First-principles data

| formula | space group | case | theory | result |
|---|---|---|---|---|
| titanium dibromide | C2/m, monoclinic | 2D form, 4 monolayers | r2SCAN+rVV10+SOC | ionization energy 4.5 eV |
| Pd4SiP | I41/amd | - | optB88-vdW | density of states within about 0.4 eV of the Fermi level 0.561 states/eV per atom |
| K5HBr4 | I4/mmm, tetragonal | K-site Cs (CsK) (next to 6 Br), substitution level 1/15 | revPBE0 | calculated widest gap near the Fermi level 5.012 eV; calculated gap between filled and empty levels 5.012 eV |
| titanium tantalum carbide (TiTa2C2) | C2/c, monoclinic | - | PET-OMAD-S (machine-learned potential) | formation energy -0.8 eV/atom |
| Mn2Fe2Ni2Pd intermetallic | Imm2, orthorhombic | - | DFT (r2SCAN) | net magnetic moment 2.1 μB/atom |
| YPdNiIn intermetallic | - | (110) slab, approximately 9 Å thick, with Tl on the outermost In sites | HISS+SOC | calculated band gap 0.0 eV |
| VFe2S4 | Pm | - | DFT (PBEsol) | calculated band gap 0.0 eV |
| ZnInNO | Pmc21, orthorhombic | - | hybrid DFT (HSE06) | calculated widest gap near the Fermi level 1.102 eV; calculated gap between filled and empty levels 1.102 eV |